Calculated properties

| Formula | Space group | Case | Functional | Remark | γ_surf [J/m2] |
|---|---|---|---|---|---|
| PtNiSi | P4/nmm | (100) surface, 12.4 Å film | DFT (LDA) | doubtful: it includes the strain energy of another functional's geometry | 2.21 |
| Ag2Mg6Rh | P-3m1, No. 164 | (0001) surface plane, 8.7 Å thick | vdW-DF | doubtful: it includes the strain energy of another functional's geometry | 0.88 |
| CoNi4Pt2 | C2/m, No. 12 | (1 0 0) surface plane, 8.4 Å thick | HISS | doubtful: it includes the strain energy of another functional's geometry | 1.60 |
| B35 FeGe | - | (10-11) surface plane, 7.7 Å thick | DFT-PBEsol | - | 2.16 |
| AgPd2RhSc4 | R-3m, No. 166 | (10-10) surface plane, 5.3 Å thick | SevenNet-0 (machine-learned potential) | - | 1.10 |
| Cs3BAs2 | C2/c | (110) surface, 13.5 Å film | DFT-PBEsol | - | 0.18 |
| C4MoNb2Ti | I-4m2, No. 119 | (1 0 0) surface plane, 4.4 Å thick | r2SCAN+D3(BJ)-ATM | - | 1.80 |
| PS2Sc4Si | I-4m2, No. 119 | (1 0 0) surface plane, 10.5 Å thick | DFT-HSE06 | doubtful: it includes the strain energy of another functional's geometry | 0.74 |